Computed values

r2SCAN gives monoclinic Pt4TaSc (No. 12) a states at the Fermi level per eV per atom of its element (Sc 3d) of 0.49, a states at the Fermi level per eV per atom of its element (Ta 5d) of 1.02 and a states at the Fermi level per eV per atom of its element (Pt 5d) of 0.25. r2SCAN predicts that hexagonal BiGa5Sr5 (No. 187) has a wavelength (dip in reflectance) of 520 nm and a reflectance (dip in reflectance) of 49 %. r2SCAN gives MgV3Ru4 (P4/mmm) a formation energy of -0.35 eV per atom. r2SCAN predicts that orthorhombic ordered Zr1.5Ti0.5In (No. 65) has a shear modulus of 42.3 GPa, a Young's modulus of 111 GPa, a Poisson ratio of 0.31, a density of 7.09 g/cm³, a hydrostatic bulk modulus of 99.0 GPa and a universal anisotropy index of 2.3. r2SCAN gives tetragonal Pd2NbTi3 (No. 123) a colour CIELAB (L*) of 78, a colour CIELAB (a*) of 5, a colour CIELAB (b*) of 6 and a colour CIELAB (C*) of 7. r2SCAN gives monoclinic Be2K2Rb4O5 (No. 12) an electron mass (at 5° from [10−1]) of 0.41 m_e, an electron mass (at 5° from [101]) of 0.43 m_e and an electron mass (along b) of 0.44 m_e. r2SCAN predicts that hexagonal Pb3La5As (No. 193) has a nearest neighbours (La–As) of 2.98 Å and a nearest neighbours (La–Pb) of 3.39 Å. r2SCAN shifted to the HSE06 gap predicts that hexagonal TlLiSeO4 (No. 173) has a refractive index at 589 nm (across c) of 1.81 and a refractive index at 589 nm (along c) of 1.82. r2SCAN+U+rVV10 predicts that tetragonal VTlBr2F (No. 123) has an electron density of states mass of 0.26 m_e, an effective density of conduction states at 300 K of 3.3e+18 per cm³, a distance to the next conduction band of its spin of 1.04 eV, a hole mass of 7.2 m_e, a hole density of states mass of 15 m_e and an effective density of valence states at 300 K of 1.5e+21 per cm³. r2SCAN gives monoclinic TcK2Br2F4 (No. 12) a mean Bader charge (K) of 0.89 e, a mean Bader charge (Tc) of 2.12 e, a mean Bader charge (Br) of -0.55 e and a mean Bader charge (F) of -0.70 e. r2SCAN gives tetragonal PtNi2Sb (No. 123) a calculated band gap with spin-orbit coupling of 0.00 eV. r2SCAN predicts that hexagonal Ga3IrRh2Zr3 (No. 189) has a mean interband ε2 from 800 to 2500 nm of 27. r2SCAN predicts that monoclinic Mg4GeS6 (No. 9) has an elastic constant (C11) of 69.1 GPa, an elastic constant (C12) of 32.7 GPa, an elastic constant (C13) of 23.0 GPa, an elastic constant (C22) of 52.3 GPa, an elastic constant (C23) of 23.8 GPa and an elastic constant (C33) of 72.2 GPa. r2SCAN predicts that Sc7Ir2Te2 (Imm2) has a volume of 22.1 Å³ per atom. r2SCAN+rVV10 predicts that rhombohedral Sn2InTlBr6 (No. 146) has a mean Bader basin volume (Tl) of 33.4 Å³, a mean Bader basin volume (In) of 33.1 Å³, a mean Bader basin volume (Sn) of 26.1 Å³ and a mean Bader basin volume (Br) of 37.0 Å³. r2SCAN predicts that triclinic IrPdNa2F8 (No. 2) has a magnetisation of 0.070 T.